Simulation summary

Li4WO5 (I4), (110) surface
functional: r²SCAN
surface energy: 0.61 J/m²

Li3Rh2Ga (#164)
functional: r²SCAN
density: 6.17 g/cm³
energy above competing phases: 66 meV/atom
cohesive energy: 3.41 eV/atom
states at Fermi level: 0.30 per eV per atom

Bi2Te3 (#166), zirconium-for-bismuth substitution
functional: a hydrogen-like model (on r2SCAN+rVV10's band mass)
remark: a hydrogen-like estimate
defect's donor level by HSE06, below the conduction-band bottom: 0.00 eV
defect's deepest level by HSE06, from the nearer band edge: 0.00 eV

BiCu16In8Al7Se16S16 (#1)
functional: r²SCAN
electron mass in the lightest direction: 0.20 mₑ
electron mass in the heaviest direction: 0.22 mₑ
electrons' distance to the next band at their edge: 0.64 eV
electrons' least distance to the next band, among the states near their edge: 0.55 eV
distance from the electrons' edge to the other spin's: 0.00 eV
hole mass in the lightest direction: 1.87 mₑ

PdP4F12 (#217), sulfur in an interstitial position
functional: r2SCAN+rVV10, against HSE06's band edges
defect's donor level, below the conduction-band bottom: 5.49 eV
defect's acceptor level, above the valence-band top: 4.49 eV
defect's deepest level, from the nearer band edge: 1.50 eV

Hf5Si3 (#193), compare: mixture
functional: LDA
computed band gap in LDA: 0.00 eV

BiIn3S6 (#11)
functional: the study of doping limits (r2SCAN+rVV10, against HSE06's band edges)
n-type doping limit below the conduction-band bottom: 0.47 eV
p-type doping limit above the valence-band top: 0.87 eV

Y7MnAl24O48 (#1)
functional: HSE
computed band gap: 2.99 eV

HfRhGa (P-62m), (11-20) surface
functional: r²SCAN
surface energy: 2.05 J/m²

G-phase MnAl12, (2 1 1) slab
functional: r²SCAN
surface energy: 1.21 J/m²

ZrTa5C5 (#8), (0 2 1) slab, sites: 2
functional: RPA, on RPBE's structures
adsorption energy of CO in the RPA: -1.70 eV

La3Mg7Ga4 (#12)
functional: r²SCAN
formation energy: -0.41 eV per atom

Hf3Cu2Ge3 (#63), (1 3 0) slab
functional: RPBE
remark: on (130), next to Ge and Hf
energy of N2's fragments side by side in RPBE: -1.18 eV

orthorhombic CaTiO3, (1 0 0) slab
functional: r²SCAN
ionization potential: 6.40 eV

Sc2W3Ge4 (#62)
functional: r²SCAN
shear modulus: 93 GPa
Young's modulus: 237 GPa

ordered HgI1.5Br0.5 (#8), (2 0 3) slab
functional: r2SCAN+rVV10
surface energy: 0.22 J/m²

Li2Ni3SnO8 (#12)
functional: r2SCAN+U
shear modulus: 64 GPa
Young's modulus: 164 GPa

Tl8Ti8W7O34(SO6)F8 (#5)
functional: r2SCANh
computed band gap with spin-orbit coupling: 3.79 eV
density: 6.56 g/cm³
energy above competing phases: 81 meV/atom

La4PtTe3 (#65)
functional: HSE
density: 7.21 g/cm³
energy above competing phases: 27 meV/atom

Ni3Fe4(PO4)6 (#2)
functional: r2SCAN+U
density: 3.98 g/cm³
energy above competing phases: -4 meV/atom

CuTi7(CO3)16 (#2)
functional: r²SCAN
remark: the magnetic order is undecided
largest atomic moment: 1.03 μB
magnetisation: 0.04 T
lead of parallel spins over the best other order: 0.0 meV per magnetic atom

HfMoGe (Pnma)
functional: r²SCAN
elongation of the equilibrium shape: 1.06
flatness of the equilibrium shape: 1.01
share of the equilibrium shape on its main form of face: 35 %
mean surface energy of the equilibrium shape: 2.14 J/m²
formation energy of a 5 nm particle: -0.302 eV per atom
sphericity of the equilibrium shape: 0.94

SrAg5 (#191), (21-31) slab
functional: r²SCAN
surface energy: 0.87 J/m²

Na24Er7InBr48 (#2)
functional: r2SCAN+rVV10
volume: 28.2 Å³ per atom